Calculated properties

Co6GdSi6 (space group P6/mmm, No. 191) by PBE+U -> unit cell dimension a 4.959 Å, length of lattice vector c 7.625 Å
NiCoMn2 (space group Pmmm, No. 47), -1% biaxial strain in the (001) plane by DFT-PBEsol -> unit cell dimension a 2.428 Å, unit cell dimension b 3.477 Å, length of lattice vector c 4.938 Å, ρ_calc 9.062 g/cm3, average nearest-neighbor distance ⟨dNN⟩ 2.428 Å, distance from nickel to the closest atom in its first coordination shell 2.428 Å